r2SCAN+rVV10 run on tetragonal ordered ZnTe0.5S0.5 (P41212) finished: cell volume per atom = 25 A^3/atom
r2SCAN+rVV10 run on tetragonal Cd4Hg8Ag2Pd4S3 (P-4m2) finished: cell volume per atom = 21 A^3/atom
r2SCAN meta-GGA run on orthorhombic Zn3O2 (Pmc21) finished: cell volume per atom = 13 A^3/atom
r2SCAN meta-GGA run on tetragonal InNiC (P42/mmc) finished: cell volume per atom = 14 A^3/atom
r2SCAN meta-GGA run on BaFeGaO4 (Cmc21) finished: cell volume per atom = 15 A^3/atom
r2SCAN+rVV10 run on orthorhombic Hg2PoTe (Pbam) finished: cell volume per atom = 34 A^3/atom
r2SCAN meta-GGA run on CaCo3Cu5 (P6/mmm) finished: cell volume per atom = 14 A^3/atom
r2SCAN+rVV10 run on orthorhombic SnCuP (Pnma) finished: cell volume per atom = 19 A^3/atom
r2SCAN+U run on rhombohedral RuFeCoNi3O8 (R3m) finished: cell volume per atom = 11 A^3/atom
r2SCAN+U run on tetragonal Mn2NiO6 (P42/mnm) finished: cell volume per atom = 9 A^3/atom
r2SCAN meta-GGA run on monoclinic Fe21Zn2Mg7O39N (Cm) finished: cell volume per atom = 11 A^3/atom
r2SCAN meta-GGA run on KSnNb2N5 (Pnma), no spin finished: cell volume per atom = 16 A^3/atom
r2SCAN meta-GGA run on Mn3MoN4 (P-43m) finished: cell volume per atom = 12 A^3/atom
r2SCAN+U run on orthorhombic ZrNi2ZnO5 (Cmcm) finished: cell volume per atom = 10 A^3/atom
r2SCAN+U run on ilmenite-type zinc metagermanate (R-3) finished: cell volume per atom = 10 A^3/atom
r2SCAN+rVV10 run on triclinic Bi3O4 (P-1) finished: cell volume per atom = 18 A^3/atom
r2SCAN+rVV10 run on SiTeSe (P21/c) finished: cell volume per atom = 33 A^3/atom
r2SCAN meta-GGA run on PdNbO4 (P2/c) finished: cell volume per atom = 12 A^3/atom
HSE06 hybrid DFT run on rhombohedral Tc3AlCu3LaO12 (R-3) finished: cell volume per atom = 10 A^3/atom
r2SCAN+rVV10 run on VSb2Se7 (P-1) finished: cell volume per atom = 26 A^3/atom
r2SCAN meta-GGA run on monoclinic MnCaSiO5 (C2/c) finished: cell volume per atom = 11 A^3/atom
r2SCAN meta-GGA run on L12 Pt3Ni finished: cell volume per atom = 14 A^3/atom
r2SCAN+U run on LiFe2TcO6 (P1) finished: cell volume per atom = 10 A^3/atom
r2SCAN meta-GGA run on PbHg2F6 (Immm) finished: cell volume per atom = 15 A^3/atom